First-principles data

[HSE06] Ti3Fe2Ga [P4/mmm]: softest optical mode frequency at q = 0 (negative if unstable) = 103.9 cm⁻¹
[r2SCAN] fluorite-type BaCl2 (remark: doubtful: two programs disagree under PBEsol): computed energy band gap = 6.1 eV
[r2SCAN] Mg6SSe2Te3 [Pm], +2.4% biaxial strain in the (100) plane, other dimensions held (remark: without LO-TO splitting): maximum zone-center phonon frequency (no LO-TO splitting) = 308 cm⁻¹
[HSE06] InAl3P3Sb [Pmm2], on the lattice of GaAl3P3Sb: computed minimum direct band gap = 1.518 eV
[PBEsol+DMFT] L10 NiPd: highest long-lived on-site d-electron moment in the paramagnetic (PM) phase = 0.852 μ_B, largest instantaneous d-shell moment m_inst = 1.065 μ_B, quasiparticle mass enhancement factor m*/mb = 8.124
[LAK] BaCrNiAs2 [I-4m2] (remark: doubtful): magnetic moment = 0.4 μ_B/atom
[PET-OMAD-S (machine-learned potential)] MoGeSi [Fdd2]: G_VRH = 102.5 GPa, polycrystalline Young's modulus (Hill) = 259.9 GPa, VRH Poisson's ratio = 0.268, polycrystalline longitudinal sound velocity = 6.458 km/s, isotropic aggregate VS = 3.635 km/s, Debye temperature from elastic constants = 499.2 K
[HSE06] ordered In0.25Al0.75Sb [P3m1]: computed energy band gap = 1.2 eV
[r²SCAN+SOC] Co2NiGe2 [R3m], +1.6% uniaxial strain along [11-20], other dimensions held: computed energy band gap = 0.0 eV
[PBEsol] HfTaNb4N6 [P-6m2]: intrinsic resistivity at 300 K = 25 μΩ-cm
[PBEsol] ordered Sr0.5Ca1.5NBr [Pm]: G_VRH = 35.48 GPa, polycrystalline Young's modulus (Hill) = 88.24 GPa, maximum phonon frequency at Γ (simulation cell) = 438.6 cm⁻¹, alloy formation enthalpy from the R-3m parent compounds Sr2NBr and Ca2NBr = 12.24 meV/atom, VRH Poisson's ratio = 0.243, polycrystalline longitudinal sound velocity = 5.161 km/s
[LDA] ordered InP0.25As0.5Sb0.25 [I-4]: atomic volume = 28 Å³ per atom